DFT results

La6WO12 (R-3) by r²SCAN → 298 K rms displacement ⟨u_c²⟩^(1/2) of lanthanum atoms 0.071 Å, root-mean-square displacement of lanthanum perpendicular to the c axis at 298 K 0.073 Å, 298 K rms displacement ⟨u_c²⟩^(1/2) of tungsten atoms 0.061 Å, root-mean-square displacement of tungsten perpendicular to the c axis at 298 K 0.061 Å, 298 K rms displacement ⟨u_c²⟩^(1/2) of oxygen atoms 0.087 Å, root-mean-square displacement of oxygen perpendicular to the c axis at 298 K 0.089 Å
AgLaBaSe2S (Cmcm, #63) by r²SCAN+rVV10 → rms vibrational amplitude of S in the a direction at 298 K 0.092 Å, square root of the b-axis mean-square displacement of S at 298 K 0.103 Å, 298 K rms displacement ⟨u_c²⟩^(1/2) of sulfur atoms 0.089 Å
Zn2MgSe3 (Cc, #9) by r²SCAN → rms vibrational amplitude of Mg in the a direction at 298 K 0.117 Å, square root of the b-axis mean-square displacement of Mg at 298 K 0.117 Å, 298 K rms displacement ⟨u_c²⟩^(1/2) of magnesium atoms 0.120 Å, rms vibrational amplitude of Zn in the a direction at 298 K 0.116 Å, square root of the b-axis mean-square displacement of Zn at 298 K 0.116 Å, 298 K rms displacement ⟨u_c²⟩^(1/2) of zinc atoms 0.118 Å
KFe3Se2O14H6 (R-3m, #166) by r²SCAN+U → 298 K rms displacement ⟨u_c²⟩^(1/2) of selenium atoms 0.072 Å, root-mean-square displacement of selenium perpendicular to the c axis at 298 K 0.085 Å, 298 K rms displacement ⟨u_c²⟩^(1/2) of oxygen atoms 0.103 Å, root-mean-square displacement of oxygen perpendicular to the c axis at 298 K 0.107 Å
SrCaSi (Pnma) by r²SCAN → rms vibrational amplitude of Sr in the a direction at 298 K 0.113 Å, square root of the b-axis mean-square displacement of Sr at 298 K 0.125 Å, 298 K rms displacement ⟨u_c²⟩^(1/2) of strontium atoms 0.116 Å, rms vibrational amplitude of Ca in the a direction at 298 K 0.114 Å, square root of the b-axis mean-square displacement of Ca at 298 K 0.101 Å, 298 K rms displacement ⟨u_c²⟩^(1/2) of calcium atoms 0.107 Å
Ti3O3N2 (Cm, #8) by r²SCAN → rms vibrational amplitude of N in the a direction at 298 K 0.073 Å, square root of the b-axis mean-square displacement of N at 298 K 0.059 Å, 298 K rms displacement ⟨u_c²⟩^(1/2) of nitrogen atoms 0.064 Å
ZrIn3Sc3Se8 (R-3m, #166) by r²SCAN+rVV10 → 298 K rms displacement ⟨u_c²⟩^(1/2) of selenium atoms 0.104 Å, root-mean-square displacement of selenium perpendicular to the c axis at 298 K 0.094 Å
SnCa2O2S2 (C2/m, #12) by r²SCAN → rms vibrational amplitude of O in the a direction at 298 K 0.087 Å, square root of the b-axis mean-square displacement of O at 298 K 0.096 Å, 298 K rms displacement ⟨u_c²⟩^(1/2) of oxygen atoms 0.109 Å, rms vibrational amplitude of S in the a direction at 298 K 0.129 Å, square root of the b-axis mean-square displacement of S at 298 K 0.098 Å, 298 K rms displacement ⟨u_c²⟩^(1/2) of sulfur atoms 0.102 Å
GaDy3O6 (Cmc21, #36) by r²SCAN → rms vibrational amplitude of Dy in the a direction at 298 K 0.063 Å, square root of the b-axis mean-square displacement of Dy at 298 K 0.064 Å, 298 K rms displacement ⟨u_c²⟩^(1/2) of dysprosium atoms 0.062 Å, rms vibrational amplitude of Ga in the a direction at 298 K 0.073 Å, square root of the b-axis mean-square displacement of Ga at 298 K 0.066 Å, 298 K rms displacement ⟨u_c²⟩^(1/2) of gallium atoms 0.057 Å
ordered CaTe0.8Se0.2 (Immm, #71) by r²SCAN+rVV10 → rms vibrational amplitude of Se in the a direction at 298 K 0.096 Å, square root of the b-axis mean-square displacement of Se at 298 K 0.108 Å, 298 K rms displacement ⟨u_c²⟩^(1/2) of selenium atoms 0.098 Å
Na2UF6 (Immm) by r²SCAN+U → rms vibrational amplitude of F in the a direction at 298 K 0.133 Å, square root of the b-axis mean-square displacement of F at 298 K 0.120 Å, 298 K rms displacement ⟨u_c²⟩^(1/2) of fluorine atoms 0.132 Å
PtNa2S2 (Cmc21, #36) by r²SCAN → rms vibrational amplitude of Na in the a direction at 298 K 0.142 Å, square root of the b-axis mean-square displacement of Na at 298 K 0.132 Å, 298 K rms displacement ⟨u_c²⟩^(1/2) of sodium atoms 0.150 Å, rms vibrational amplitude of Pt in the a direction at 298 K 0.073 Å, square root of the b-axis mean-square displacement of Pt at 298 K 0.095 Å, 298 K rms displacement ⟨u_c²⟩^(1/2) of platinum atoms 0.092 Å
YSb5O12 (R-3m, #166) by r²SCAN → 298 K rms displacement ⟨u_c²⟩^(1/2) of yttrium atoms 0.080 Å, root-mean-square displacement of yttrium perpendicular to the c axis at 298 K 0.171 Å, 298 K rms displacement ⟨u_c²⟩^(1/2) of antimony atoms 0.064 Å, root-mean-square displacement of antimony perpendicular to the c axis at 298 K 0.069 Å, 298 K rms displacement ⟨u_c²⟩^(1/2) of oxygen atoms 0.087 Å, root-mean-square displacement of oxygen perpendicular to the c axis at 298 K 0.094 Å
PtScP (Pnma, #62) by r²SCAN → rms vibrational amplitude of P in the a direction at 298 K 0.081 Å, square root of the b-axis mean-square displacement of P at 298 K 0.068 Å, 298 K rms displacement ⟨u_c²⟩^(1/2) of phosphorus atoms 0.069 Å
MgGaSb (Pnma) by r²SCAN → rms vibrational amplitude of Mg in the a direction at 298 K 0.140 Å, square root of the b-axis mean-square displacement of Mg at 298 K 0.138 Å, 298 K rms displacement ⟨u_c²⟩^(1/2) of magnesium atoms 0.170 Å, rms vibrational amplitude of Ga in the a direction at 298 K 0.160 Å, square root of the b-axis mean-square displacement of Ga at 298 K 0.165 Å, 298 K rms displacement ⟨u_c²⟩^(1/2) of gallium atoms 0.148 Å
GeTe2O6 (P21/c, #14) by r²SCAN → rms vibrational amplitude of Ge in the a direction at 298 K 0.070 Å, square root of the b-axis mean-square displacement of Ge at 298 K 0.087 Å, 298 K rms displacement ⟨u_c²⟩^(1/2) of germanium atoms 0.082 Å, rms vibrational amplitude of Te in the a direction at 298 K 0.080 Å, square root of the b-axis mean-square displacement of Te at 298 K 0.091 Å, 298 K rms displacement ⟨u_c²⟩^(1/2) of tellurium atoms 0.088 Å
RbInP2O7 (P21/c) by r²SCAN → rms vibrational amplitude of P in the a direction at 298 K 0.083 Å, square root of the b-axis mean-square displacement of P at 298 K 0.083 Å, 298 K rms displacement ⟨u_c²⟩^(1/2) of phosphorus atoms 0.084 Å, rms vibrational amplitude of O in the a direction at 298 K 0.116 Å, square root of the b-axis mean-square displacement of O at 298 K 0.123 Å, 298 K rms displacement ⟨u_c²⟩^(1/2) of oxygen atoms 0.125 Å
benitoite-type BaSi4O9 by r²SCAN → 298 K rms displacement ⟨u_c²⟩^(1/2) of barium atoms 0.110 Å, root-mean-square displacement of barium perpendicular to the c axis at 298 K 0.083 Å, 298 K rms displacement ⟨u_c²⟩^(1/2) of silicon atoms 0.059 Å, root-mean-square displacement of silicon perpendicular to the c axis at 298 K 0.058 Å, 298 K rms displacement ⟨u_c²⟩^(1/2) of oxygen atoms 0.090 Å, root-mean-square displacement of oxygen perpendicular to the c axis at 298 K 0.079 Å
ordered ZnSnAs0.5P1.5 (C2, #5) by r²SCAN → rms vibrational amplitude of Zn in the a direction at 298 K 0.103 Å, square root of the b-axis mean-square displacement of Zn at 298 K 0.104 Å, 298 K rms displacement ⟨u_c²⟩^(1/2) of zinc atoms 0.103 Å, rms vibrational amplitude of Sn in the a direction at 298 K 0.089 Å, square root of the b-axis mean-square displacement of Sn at 298 K 0.091 Å, 298 K rms displacement ⟨u_c²⟩^(1/2) of tin atoms 0.090 Å
ordered Ba0.5Ca1.5Ge (Pmc21, #26) by r²SCAN → rms vibrational amplitude of Ba in the a direction at 298 K 0.121 Å, square root of the b-axis mean-square displacement of Ba at 298 K 0.126 Å, 298 K rms displacement ⟨u_c²⟩^(1/2) of barium atoms 0.112 Å, rms vibrational amplitude of Ca in the a direction at 298 K 0.134 Å, square root of the b-axis mean-square displacement of Ca at 298 K 0.121 Å, 298 K rms displacement ⟨u_c²⟩^(1/2) of calcium atoms 0.135 Å
Na2PdSe2 (Cmc21) by r²SCAN → rms vibrational amplitude of Se in the a direction at 298 K 0.101 Å, square root of the b-axis mean-square displacement of Se at 298 K 0.123 Å, 298 K rms displacement ⟨u_c²⟩^(1/2) of selenium atoms 0.112 Å
ZnBa2O3 (C2/c, #15) by r²SCAN → rms vibrational amplitude of O in the a direction at 298 K 0.116 Å, square root of the b-axis mean-square displacement of O at 298 K 0.103 Å, 298 K rms displacement ⟨u_c²⟩^(1/2) of oxygen atoms 0.096 Å
AlPoBr (P21/c, #14) by r²SCAN+rVV10 → rms vibrational amplitude of Al in the a direction at 298 K 0.161 Å, square root of the b-axis mean-square displacement of Al at 298 K 0.129 Å, 298 K rms displacement ⟨u_c²⟩^(1/2) of aluminum atoms 0.129 Å, rms vibrational amplitude of Po in the a direction at 298 K 0.148 Å, square root of the b-axis mean-square displacement of Po at 298 K 0.134 Å, 298 K rms displacement ⟨u_c²⟩^(1/2) of polonium atoms 0.126 Å
Mn3B4 (Immm, #71) by r²SCAN → rms vibrational amplitude of Mn in the a direction at 298 K 0.053 Å, square root of the b-axis mean-square displacement of Mn at 298 K 0.053 Å, 298 K rms displacement ⟨u_c²⟩^(1/2) of manganese atoms 0.051 Å, rms vibrational amplitude of B in the a direction at 298 K 0.057 Å, square root of the b-axis mean-square displacement of B at 298 K 0.066 Å, 298 K rms displacement ⟨u_c²⟩^(1/2) of boron atoms 0.061 Å
Fe2Ba2OS2F2 (I4/mmm, #139) by r²SCAN → 298 K rms displacement ⟨u_c²⟩^(1/2) of barium atoms 0.093 Å, root-mean-square displacement of barium perpendicular to the c axis at 298 K 0.086 Å, 298 K rms displacement ⟨u_c²⟩^(1/2) of iron atoms 0.109 Å, root-mean-square displacement of iron perpendicular to the c axis at 298 K 0.094 Å, 298 K rms displacement ⟨u_c²⟩^(1/2) of oxygen atoms 0.124 Å, root-mean-square displacement of oxygen perpendicular to the c axis at 298 K 0.080 Å
SrBaSi (Pnma, #62) by r²SCAN → rms vibrational amplitude of Si in the a direction at 298 K 0.125 Å, square root of the b-axis mean-square displacement of Si at 298 K 0.123 Å, 298 K rms displacement ⟨u_c²⟩^(1/2) of silicon atoms 0.121 Å
ordered In0.5Al0.5Sb (P-4m2, #115) by r²SCAN+rVV10 → 298 K rms displacement ⟨u_c²⟩^(1/2) of indium atoms 0.117 Å, root-mean-square displacement of indium perpendicular to the c axis at 298 K 0.119 Å, 298 K rms displacement ⟨u_c²⟩^(1/2) of aluminum atoms 0.113 Å, root-mean-square displacement of aluminum perpendicular to the c axis at 298 K 0.112 Å, 298 K rms displacement ⟨u_c²⟩^(1/2) of antimony atoms 0.107 Å, root-mean-square displacement of antimony perpendicular to the c axis at 298 K 0.107 Å
MnNd2BaS5 (I4/mcm, #140) by r²SCAN → 298 K rms displacement ⟨u_c²⟩^(1/2) of barium atoms 0.121 Å, root-mean-square displacement of barium perpendicular to the c axis at 298 K 0.108 Å, 298 K rms displacement ⟨u_c²⟩^(1/2) of neodymium atoms 0.093 Å, root-mean-square displacement of neodymium perpendicular to the c axis at 298 K 0.086 Å, 298 K rms displacement ⟨u_c²⟩^(1/2) of manganese atoms 0.079 Å, root-mean-square displacement of manganese perpendicular to the c axis at 298 K 0.101 Å
β-Zr2O9P2 by r²SCAN → rms vibrational amplitude of O in the a direction at 298 K 0.101 Å, square root of the b-axis mean-square displacement of O at 298 K 0.093 Å, 298 K rms displacement ⟨u_c²⟩^(1/2) of oxygen atoms 0.089 Å
Pd2BaS4 (P21/m, #11) by r²SCAN → rms vibrational amplitude of S in the a direction at 298 K 0.098 Å, square root of the b-axis mean-square displacement of S at 298 K 0.102 Å, 298 K rms displacement ⟨u_c²⟩^(1/2) of sulfur atoms 0.104 Å
Ba2SrSi6O12N2 (P-3) by r²SCAN → 298 K rms displacement ⟨u_c²⟩^(1/2) of barium atoms 0.083 Å, root-mean-square displacement of barium perpendicular to the c axis at 298 K 0.100 Å, 298 K rms displacement ⟨u_c²⟩^(1/2) of strontium atoms 0.104 Å, root-mean-square displacement of strontium perpendicular to the c axis at 298 K 0.087 Å, 298 K rms displacement ⟨u_c²⟩^(1/2) of silicon atoms 0.073 Å, root-mean-square displacement of silicon perpendicular to the c axis at 298 K 0.065 Å
Cr2VSe4 (C2/m) by r²SCAN → rms vibrational amplitude of Se in the a direction at 298 K 0.082 Å, square root of the b-axis mean-square displacement of Se at 298 K 0.078 Å, 298 K rms displacement ⟨u_c²⟩^(1/2) of selenium atoms 0.079 Å